Calculations on gaseous OsBr (name: osmium monobromide) with ωB97M-V//ωB97X-D3(BJ) yield an Os 6s character of the vertically ionized orbital of 51 %, an Os 5d character of the vertically ionized orbital of 47 % and an RMS radius of the orbital vacated by vertical ionization of 1.5 Å.